Computed values

When Ni6CrO8 [Fm-3m] is calculated with r2SCAN+U (remark: the magnetic order is undecided), the magnetic moment is 0.13 μB per atom.
We ran DFT (r2SCAN) on NiCr2S4 [C2/m] and found that its volume is 16.1 Å³ per atom.